DFT results

Task: estimate the r²SCAN result for AsB2Pd8 [C2/m].
Answer: magnitude of the As quadrupole coupling constant 24.2 MHz and highest As NQR frequency 12.5 MHz

Q: What does r2SCAN+rVV10 give for vacancy-ordered double perovskite Br6Cs2Ru?
A: The magnitude of the Ru quadrupole coupling constant is 229 MHz, the highest Ru NQR frequency is 68.7 MHz, the V_zz(Br) is 38.2 ×10²¹ V/m², the Br quadrupolar asymmetry parameter η_Q is 0.26, the magnitude of the Br quadrupole coupling constant is 285 MHz and the highest Br NQR frequency is 144 MHz.

Q: What does r2SCAN+U give for F6NiSr [R-3m]?
A: The magnitude of the Ni quadrupole coupling constant is 2.93 MHz, the highest Ni NQR frequency is 1.46 MHz, the V_zz(F) is 22.0 ×10²¹ V/m² and the F quadrupolar asymmetry parameter η_Q is 0.23.

Q: What does r²SCAN give for η-OZn3Zr3?
A: The magnitude of the O quadrupole coupling constant is 0.398 MHz and the highest O NQR frequency is 0.119 MHz.

Task: estimate the r²SCAN result for Au3Pd3Ti2 [R32].
Answer: magnitude of the Pd quadrupole coupling constant 101 MHz and highest Pd NQR frequency 30.2 MHz

Task: estimate the r²SCAN result for SrPtGa2 [Cmcm].
Answer: magnitude of the Ga quadrupole coupling constant 30.9 MHz and highest Ga NQR frequency 15.5 MHz

Task: estimate the r²SCAN result for F6In2Sr [C2/c].
Answer: magnitude of the In quadrupole coupling constant 384 MHz and highest In NQR frequency 62.4 MHz

Q: What does r²SCAN give for In3RhSn2Y3 [P-62m]?
A: The magnitude of the In quadrupole coupling constant is 281 MHz, the highest In NQR frequency is 46.9 MHz, the V_zz(Sn) is -15.0 ×10²¹ V/m² and the Sn quadrupolar asymmetry parameter η_Q is 0.00.